monoclinic P21/c ZrO$_2$ co-doped with Lu (3.12%) and Ta (3.12%) on the cation sublattice (no applied stress, one SQS realization with cell contents Zr$_{30}$LuTaO$_{64}$) was studied in r2SCAN+rVV10, where its effective coordination number of Lu equals 6.8, its mean bond length of Lu equals 2.223 Å, its effective coordination number of Zr equals 6.7, its mean bond length of Zr equals 2.142 Å, its effective coordination number of Ta equals 6.6 and its mean bond length of Ta equals 2.046 Å.
Within transition-state theory on optB88-vdW//r2SCAN+rVV10, the reaction N-H* + SiH3Cl → N-SiH3* + HCl on non-crystalline Si$_3$N$_4$ with 4.3 surface NH$_2$ and 4.3 surface NH per square nanometer (1.16 nm² surface unit cell, gas-phase pressure of 10 Pa) (remark: r2SCAN+rVV10 missed its lab check on sticking probabilities; its edge-sharing tetrahedra may be unusually reactive; one patch of a glass that a learned potential made; the adsorbed by-product has given its proton to another atom; the slab has a lower form) is found to have a log10 of the net rate per site in s⁻¹, ignoring competing reactions (150 °C) of 1.5, a log10 of the net rate per site in s⁻¹, ignoring competing reactions (250 °C) of 1.3, a log10 of the net rate per site in s⁻¹, ignoring competing reactions (350 °C) of 1.1 and a log10 of the net rate per site in s⁻¹, ignoring competing reactions (450 °C) of 1.0.
Within r2SCAN + T-matrix, Cu on Si's site in 3C-SiC (F-43m) (neutral, 3 unpaired electrons) (remark: not checked against measurements; leaves out scattering by the defect's spin or reorientation) is found to have a resonant phonon-scattering frequency of 5.2 THz.
Off-center C on Al's site in Ru2Al3 (I4/mmm) (the 4e Al site) was studied in DFT (r2SCAN), where its relaxation volume (245-site supercell) equals -3.0 Å³, its distance from the defect atom to the nearest Ru atom equals 2.05 Å and its displacement of the C defect atom from the center of its site equals 0.92 Å.
Within r2SCAN+rVV10, a Pca2_1 Hf$_{0.5}$Zr$_{0.5}$O$_2$ (010) slab in vacuum (6 cation layers) (polar along c, Hf and Zr ordered in alternate layers, after adsorption of 3 H$_2$O on each face of the 27 Å² cell) (remark: not checked against measurements) is found to have a mean cation Bader charge in cation layer 1 (counted from the surface, mean of both faces) of 2.68 e, a mean cation Bader charge in cation layer 2 (counted from the surface, mean of both faces) of 2.67 e and a mean cation Bader charge in cation layer 3 (counted from the surface, mean of both faces) of 2.67 e.
Within LC-ωPBE-D3(BJ)/SMD//B3LYP-D4, the breaking of the Si-N bond by OH⁻(aq) in SiN_x modeled as the cluster Si(NH$_2$)$_2$(OH)-NHSiH$_3$ (1 further explicit water, etchant at 1 mol/L, associative path) (remark: this method missed its lab check; with so few waters the separated reactants lie too high, so the etchant seems too reactive) is found to have a Gibbs energy of the reactant complex relative to the separated reactants (25 °C) of -3.1 kJ/mol, a Gibbs energy of the first transition state relative to the separated reactants (Si-O forms, 25 °C) of 48.0 kJ/mol, a Gibbs energy of the intermediate relative to the separated reactants (adduct, 25 °C) of 18.3 kJ/mol, a Gibbs energy of the second transition state relative to the separated reactants (Si-N breaks and 2 H transfers, 25 °C) of 44.3 kJ/mol and a Gibbs energy of the product complex relative to the separated reactants (25 °C) of -24.5 kJ/mol.
the gas-phase reaction In(vinyl)Cl2 → InHCl2 + C2H2 was studied in r2SCAN-D4//PBE0-D3(BJ) (remark: not checked against measurements), where its activation enthalpy at 298 K (one step) equals 248.1 kJ/mol.
A Ga atom (neighbours O at 1.84, 1.84 and 1.89 Å; nearest metal Zn at 2.91 Å; 1.83 Å from the defect) with the most spin in its sphere at an O vacancy (charge +1; the missing O was bonded to 2 Ga and 2 Zn; nearest metals Ga at 1.8 Å, Ga at 1.9 Å, Zn at 2.5 Å, Zn at 2.7 Å and Zn at 3.3 Å) in amorphous In-Ga-Zn oxide (In:Ga:Zn = 1:1:4) was studied in DFT (r2SCAN) (remark: a learned potential made the glass; it may ionize in a larger cell; this form is never the stable one in HSE06), where its net s spin on the atom (in its PAW sphere) equals 0.099 electrons, its net p spin on the atom (in its PAW sphere) equals 0.085 electrons and its net d spin on the atom (in its PAW sphere) equals 0.006 electrons.
Within PBE0-D3(BJ)/SMD//B3LYP-D4, the cleavage of the Si-Si bond in the Si model cluster Si(SiH$_3$)(OH)$_2$-SiH$_3$ by HO$_2$⁻ in aqueous solution with retention of the anion's O-O bond (associative pathway, 3 additional explicit waters, etchant concentration 1 mol/L) (remark: this method missed its lab check) is found to have a Gibbs energy barrier at 25 °C (largest rise from the reactants or any minimum reached first) of 39.6 kJ/mol and a log10 of the Eyring rate per bond in s⁻¹ (25 °C, 1 mol/L of etchant) of 5.8.
Within ωB97M-V//ωB97X-D3(BJ), the gas-phase dissociative electron attachment e⁻ + MoCl4(NCMe)2 → MoCl3(NCMe)2 + Cl⁻ (NCMe: acetonitrile) (remark: not checked against measurements) is found to have a thermochemical threshold energy at 0 K of -0.81 eV.
Within r2SCAN+rVV10, HCl adsorbed on Ir(111), with a quarter layer of O in fcc hollows (2×2) (coverage 0.98 per nm², intact) (remark: at best metastable, as a reacted form is lower in r2SCAN+rVV10) is found to have a deformation energy of the surface of 0.07 eV, a deformation energy of the adsorbate of 0.01 eV, an interaction energy of the deformed adsorbate and surface of -0.71 eV, a nonlocal dispersion term of the adsorption energy of -0.23 eV, a zero-point energy change on adsorption of 0.06 eV and a highest harmonic wavenumber of the adsorbate of 2602 cm-1.
the I⁻ + GeH$_2$I⁺ ion-pair channel of gas-phase GeH$_2$I$_2$ under electron impact was studied in PBE0-D3(BJ)//ωB97X-D3(BJ) (remark: not checked against measurements), where its thermochemical threshold energy at 0 K equals 7.47 eV.
Within ωB97M-V//ωB97X-D3(BJ), the gas-phase conversion of TiBr$_4$ to Ti(NH$_2$NH)Br$_3$ via protonolysis by N$_2$H$_4$ with release of HBr (remark: this method missed its lab check on transition metals' reaction enthalpies) is found to have a reaction enthalpy at 298 K of -8.8 kJ/mol, a Gibbs energy of reaction at 100 °C and 1 bar of -8.9 kJ/mol, a Gibbs energy of reaction at 200 °C and 1 bar of -9.5 kJ/mol, a Gibbs energy of reaction at 300 °C and 1 bar of -10.4 kJ/mol and a Gibbs energy of reaction at 400 °C and 1 bar of -11.5 kJ/mol.
Within PBE0-D3(BJ)//ωB97X-D3(BJ), dissociative electron ionisation of an isolated SiO(OH) molecule giving neutral Si(OH), O⁺ and 2 outgoing electrons (remark: not checked against measurements) is found to have a thermochemical threshold energy at 0 K of 19.41 eV.
Within PBE0-D3(BJ)//ωB97X-D3(BJ), the gas-phase dissociation GeH3(NEtMe) → GeH3 + NEtMe (remark: not checked against measurements) is found to have a bond dissociation energy at 0 K of 2.83 eV.
wurtzite ZnO with Na on 4.17% of the cation sites and B on 4.17% of the cation sites (stress-free, one quasi-random Zn44Na2B2O48 cell) was studied in DFT-LDA (remark: not checked against measurements), where its longitudinal sound speed along c at open circuit equals 6.62 km/s.
Tetrakis(tert-butoxo)hafnium adsorbed on a full inhibitor layer of trimethoxy(propyl)silane (bound by Si(nPr)(OMe)3 → SiC5H13O2* + CH2O* + ½ H2; 2.0 per nm²) on clean W(110) (1.48 nm² periodic slab model) was studied in optB88-vdW//r2SCAN+rVV10 (remark: not checked against measurements), where its molecular adsorption energy (negative if bound) equals -1.41 eV.
The reaction Si-Si + NH3 → Si-NH2 + H-Si of one molecule with one Si-Si bond in amorphous hydrogenated silicon with 10 at.% hydrogen content (simulated as H$_{12}$Si$_{108}$) (for a typical Si–Si bond of 2.36 Å, with 4 Si neighbors on the attacked atom and 4 on the leaving atom, whose other bonds make angles of 88°, 102° and 111° with this bond) was studied in PBE0-D3(BJ) on r2SCAN+rVV10 geometries (remark: not checked against measurements; a learned potential made the glass; other bonds change too; some cells of the glass have a lower form), where its energy of the molecule beside the bond before it reacts (relative to the free gas and the empty glass) equals 1.07 eV.
gaseous SeO2Br2 (name: dibromodioxoselenium) was studied in CCSD(T)//ωB97X-D3(BJ) (remark: not checked against measurements; the ion is at best metastable), where its adiabatic ionization energy equals 11.12 eV.
Within TASK on r2SCAN geometries, 4H-SiC (P63mc) with Al on 0.781% of the Si sites (3.8×10²⁰ cm⁻³) (periodic array of neutral dopants, site beside 4 C (hexagonal), at the undoped r2SCAN lattice, site symmetry 3m, no spin-orbit coupling) (remark: not checked against measurements; another form is close in energy, and other methods may prefer it) is found to have a shift of the valence band edge on doping (aligned at the host's cores) of 0.058 eV, a spectral weight kept by the valence band edge of 84 %, a share of the valence band edge on Al of 1.3 %, a shift of the conduction band edge on doping (aligned at the host's cores) of 0.018 eV, a spectral weight kept by the conduction band edge of 99 % and a share of the conduction band edge on Al of 0.2 %.
Within r2SCAN+rVV10, one H2 molecule in organosilicate glass (SiCOH) with one methyl group to each Si (modelled as Si22C22O33H66) (at one cell's bottleneck, centred 1.32 Å from the nearest atom of the undisturbed glass, closest contact H to H 2.02 Å) (remark: not checked against measurements; the glass is a bond-switching model) is found to have a barrier to permeation (highest point of the easiest path through the glass, relative to the free gas) of 0.27 eV, a barrier to diffusion (highest point of the easiest path through the glass, relative to the lowest site) of 0.34 eV and a zero-point correction to the barrier to permeation of 0.08 eV.
wurtzite GaN with Zn on 8.33% of the cation sites and Si on 8.33% of the cation sites ((0001) film at -2% biaxial strain, one quasi-random Ga40Zn4Si4N48 cell, single domain) was studied in DFT (PBEsol) (remark: not checked against measurements), where its piezoelectric constant e33 equals 0.49 C/m², its piezoelectric constant e31 equals -0.65 C/m², its piezoelectric constant e15 equals -0.39 C/m² and its piezoelectric constant e31,f of a clamped film equals -0.77 C/m².
PH$_3$ on the Al-terminated (100) surface of RuAl was studied in detailed balance with unit sticking on rev-vdW-DF2 (remark: this method missed its lab check on binding energies), where its log10 of the desorption rate constant in s⁻¹ (200 °C) equals 9.2, its log10 of the desorption rate constant in s⁻¹ (300 °C) equals 10.5 and its log10 of the desorption rate constant in s⁻¹ (400 °C) equals 11.4.
the oxidation of the Si-Ge bond in the SiGe cluster model SiH$_2$(GeH$_3$)-GeH$_3$ by aqueous peracetic acid (etchant conc. 1 M, single-step oxidation, 3 added explicit H₂O) was studied in r2SCAN-D4/SMD//B3LYP-D4 (remark: this method missed its lab check; the change with temperature is unreliable; ωB97M-V's barriers for Ge and SiGe are far above those from measured etch rates), where its log10 of the Eyring rate per bond in s⁻¹ (80 °C, 1 mol/L of etchant) equals 0.0.
the Sr + Ta system (two neutral atoms in free space) (head-on impact, CM-frame energies, lowest electronic state obtained) was studied in scalar-relativistic CCSD(T) (remark: not checked against measurements; lacks spin-orbit coupling, which matters here; less sure, as one determinant describes the pair poorly), where its distance of closest approach (at 1 eV) equals 2.386 Å and its distance of closest approach (at 3 eV) equals 2.065 Å.
A free-standing 1.1 nm thick (111) film of Rh (Fm-3m) (5 atomic layers, with 8 O atoms/nm² adsorbed in an ordered layer on the top face) was studied in RPBE on rescaled r2SCAN geometries (remark: not checked against measurements), where its adsorption energy per O atom (against ½ O2, negative if bound, without zero-point energy) equals -1.59 eV.
A H interstitial defect (H$_{i}$) in palladium silicide (P$\bar{6}$2m, no. 189) (energetically preferred site, H with 4 neighboring Pd) was studied in DFT (r2SCAN), where its vibrational energy ħω of H in the fixed host (lowest of three modes) equals 71 meV, its vibrational energy ħω of H in the fixed host (middle of three modes) equals 91 meV and its vibrational energy ħω of H in the fixed host (highest of three modes) equals 128 meV.
Within HSE06 on r2SCAN+rVV10 geometries, Hf$_{0.5}$Zr$_{0.5}$O$_2$ in the tetragonal P42/nmc structure with Sm replacing 6.25% of the cations, charge-balanced by vacancies on 1.56% of the O sites (no applied stress, one SQS realization with cell contents Hf$_{15}$Zr$_{15}$Sm$_2$O$_{63}$) (remark: not checked against measurements; the tetragonal cell is distorted, and is tetragonal only on average; 4f levels left out) is found to have a computed band gap (counting any defect levels) of 5.68 eV.
a Si dangling bond (backed by two Si and one Ge) near the interface of SiO2 on Si0.5Ge0.5(001) strained to Si (0.8 Å into the Si0.5Ge0.5 from interface 2) was studied in DFT (r2SCAN) (remark: one site in one model; shallow levels aren't counted), where its stable charge with the Fermi level at the VBM of Si0.5Ge0.5 equals 0.00 e and its stable charge with the Fermi level at the CBM of Si0.5Ge0.5 equals -1 e.
A F interstitial defect (F$_{i}$) in IGZO (P2/m, no. 10) (Ga and Zn ordered in rows, charge 0, spin 1/2, about Cs symmetry, nucleus: F with 2 Zn at 1.93 Å and 1 Ga at 2.03 Å, part of the defect, 2.31 Å from the atom with the most spin) was studied in r2SCAN on HSE06 geometries (remark: in a test radical the isotropic part was over 25% off the all-electron value), where its isotropic ¹⁹F hyperfine coupling a equals 99.9 MHz and its axial ¹⁹F hyperfine coupling b (A∥ = a + 2b) equals 65.7 MHz.
Ga- and Ta-codoped o-ZrO$_2$ (Pca2₁), Ga at 6.25% and Ta at 6.25% of the cation sublattice (zero stress, one Zr$_{28}$Ga$_2$Ta$_2$O$_{64}$ SQS supercell, coherent switching path through the t-phase) was studied in r2SCAN+rVV10 (remark: not checked against measurements), where its switching barrier equals 23.7 meV per formula unit, its energy of the reversed state relative to the start, with the dopants left in place equals 2.4 meV per formula unit and its spontaneous polarization (half the charge switched along c) equals 48.6 μC/cm².
a supported Zn_4 cluster on a single layer of WSe$_2$ (unreacted on the surface) was studied in HSE06+D3(BJ)//r2SCAN+rVV10 (remark: the same calculation in r2SCAN+rVV10 missed its lab check), where its energy of the heaped or upright form less the flat-lying form equals 0.00 eV.